When AlCr2O6 (P321) is calculated with r²SCAN, the calculated band gap is 0.00 eV. When the (11-22) surface of Y5Sn3 (P63/mcm) is calculated with r²SCAN, the surface energy is 1.06 J/m2. We ran derived from a search for surface states (r2SCAN) on CuAu-ordered InAlAs2 (P-4m2) (remark: may differ on a face or cut of like energy) and found that its share of the crystal's semilocal gap that the face keeps is 90 %. We ran r²SCAN on γ-CsPbI3 (Pnma) and found that its density is 5.14 g/cm³, its energy above competing phases is -19 meV/atom and its cohesive energy is 2.66 eV/atom. We ran a learned potential, on slabs that it relaxed and DFT didn't on KSnO(AsO4) (Pna2_1) and found that its mean surface energy of the equilibrium shape, from slabs that a learned potential relaxed and DFT didn't is 1.05 J/m², its share of the equilibrium shape on its main form of face, from slabs that a learned potential relaxed and DFT didn't is 44 %, its flatness of the equilibrium shape, from slabs that a learned potential relaxed and DFT didn't is 1.11, its elongation of the equilibrium shape, from slabs that a learned potential relaxed and DFT didn't is 1.01 and its sphericity of the equilibrium shape, from slabs that a learned potential relaxed and DFT didn't is 0.909. We ran r²SCAN on Ge2Te3 (P-1) and found that its bulk modulus is 9 GPa. We ran HSEsol on BiSc7In8Se16 (C2/m) and found that its net magnetic moment is 0.00 μB/atom. When HgZr(AsO4)2 (C2/m) is calculated with r2SCAN+rVV10, the net magnetic moment is 0.00 μB/atom.